Calculated properties

When KSr₂Cl₅ (space group I4/mcm) is calculated with HSE06, the calculated electronic band gap is 6.65 eV.
When Li₂MnSeS (space group I2₁2₁2₁) is calculated with HSE06, the calculated electronic band gap is 3.78 eV.